Calculated properties

layered hexagonal (held flat) GaN with Sr on 12.5% of the cation sites and Ge on 12.5% of the cation sites, stress-free, one quasi-random Ga36Sr6Ge6N48 cell by GGA-PBEsol (remark: not checked against measurements) => energy relative to the wurtzite phase 401.2 meV per formula unit
sphalerite-structure ZnO:Mn (4.17 at.% of cations), 0 GPa, Zn<sub>46</sub>Mn<sub>2</sub>O<sub>48</sub> quasirandom supercell, single configuration by r²SCAN (remark: not checked against measurements) => energy relative to the wurtzite phase 17.4 meV per formula unit
layered hexagonal ZnO, held flat, with Ce substituted on 2.08% of cation sites and 2.08% of cation sites left vacant for charge compensation, 0 GPa, Zn<sub>46</sub>CeO<sub>48</sub> quasirandom supercell, single configuration by r2SCAN+rVV10 (remark: not checked against measurements) => energy relative to the wurtzite phase 110.1 meV per formula unit
layered hexagonal Zn<sub>0.67</sub>Mg<sub>0.33</sub>O, held flat, with Zr substituted on 4.17% of cation sites and 4.17% of cation sites left vacant for charge compensation, 0 GPa, Zn<sub>28</sub>Mg<sub>16</sub>Zr<sub>2</sub>O<sub>48</sub> quasirandom supercell, single configuration by GGA-PBEsol (remark: not checked against measurements) => energy relative to the wurtzite phase 23.3 meV per formula unit
Ca+Sn co-substituted rocksalt GaN (cation-site fractions: 8.33% Ca, 8.33% Sn), 0 GPa, Ga<sub>40</sub>Ca<sub>4</sub>Sn<sub>4</sub>N<sub>48</sub> quasirandom supercell, single configuration by LDA (remark: the same calculation in r2SCAN+rVV10 missed its lab check) => energy relative to the wurtzite phase 636.0 meV per formula unit
Li+Ta co-substituted rocksalt AlN (cation-site fractions: 12.5% Li, 12.5% Ta), 0 GPa, Al<sub>36</sub>Li<sub>6</sub>Ta<sub>6</sub>N<sub>48</sub> quasirandom supercell, single configuration by r²SCAN (remark: the same calculation in r2SCAN+rVV10 missed its lab check) => energy relative to the wurtzite phase 46.3 meV per formula unit
Li+Al co-substituted rocksalt ZnO (cation-site fractions: 8.33% Li, 8.33% Al), 0 GPa, Zn<sub>40</sub>Li<sub>4</sub>Al<sub>4</sub>O<sub>48</sub> quasirandom supercell, single configuration by GGA-PBEsol (remark: the same calculation in r2SCAN+rVV10 missed its lab check) => energy relative to the wurtzite phase 137.0 meV per formula unit
zinc blende AlN with Mg on 12.5% of the cation sites and Zr on 12.5% of the cation sites, stress-free, one quasi-random Al36Mg6Zr6N48 cell by GGA-PBEsol (remark: not checked against measurements) => energy relative to the wurtzite phase 38.4 meV per formula unit